DFT results

At the PET-OMat-S (machine-learned potential) level, monoclinic Ga2AlInAs3Sb (Cm) (ε_biax = +2% in the (100) plane, all other strains zero) shows a lowest ω_opt(Γ) (< 0 if imaginary) of 64.39 cm-1.